compound; symmetry; case; lab value; theory; result
CaZn₅; #191; -; a = 5.371 Å (D2d); DFT (PBE); "density 5.678 g/cm³; mean distance to the nearest neighbour 2.708 Å; lattice constant a 5.426 Å; lattice constant c 4.209 Å; mean distance from the Zn site to its first shell of neighbours 2.653 Å"
FeCr₂O₄; #227; -2% biaxial strain in the (001) plane; unstrained FeCr2O4 (spinel, Fd-3m): density 5.054 g/cm³ (X-ray); DFT (PBEsol); "density 5.351 g/cm³; mean distance to the nearest neighbour 1.942 Å; shortest distance from Fe to its first shell of neighbours 1.934 Å; longest distance from Fe to its first shell of neighbours 1.934 Å; strain normal to the (001) plane 2.302 %"
BaLaBiI₈; #5; -; -; DFT (PBEsol); "density 6.002 g/cm³; mean distance to the nearest neighbour 3.259 Å; lattice constant a 9.764 Å; lattice constant b 14.25 Å; lattice constant c 6.178 Å; β of the conventional cell 105.0 °"
BP; #187; -; BP (sphalerite, F-43m): density 2.97 g/cm³ (theoretical (X-ray) density); rev-vdW-DF2; "density 2.171 g/cm³; mean distance to the nearest neighbour 1.853 Å; lattice constant a 3.210 Å; lattice constant c 7.164 Å; mean distance from the P site to its 3 nearest neighbours 1.853 Å"